Computed values

## FeRh12B6 (space group Im-3)
DFT (r2SCAN) results
free-carrier plasma frequency: 3.05 eV
rms electron group velocity at EF: 3.02 ×10⁵ m/s
resistivity–mean free path product (ρλ): 17.8 ×10⁻¹⁶ Ω m²
transport spin polarization Pt: 23 %

## NaMgUBr6 (space group P-31c)
r²SCAN+U results
electron effective mass in the ab plane: 2.8 m_0
effective electron mass in the c direction: 40 m_0